| Compound | Space group | Case | Method | Remark | log10 of the O tracer diffusivity (or its upper bound) at 1200 K in the defect-free crystal from universal MLIP molecular dynamics [cm²/s] | log10 of the O-ion conductivity (or its upper bound) at 1200 K in the defect-free crystal from MD with a universal machine-learning potential [S/cm] |
|---|---|---|---|---|---|---|
| Ca2LaNbO6 | R3 | element: O, temperature: 1200, vacancies: 0 | PET-MAD, by classical dynamics | an upper limit | -7.16 | -1.75 |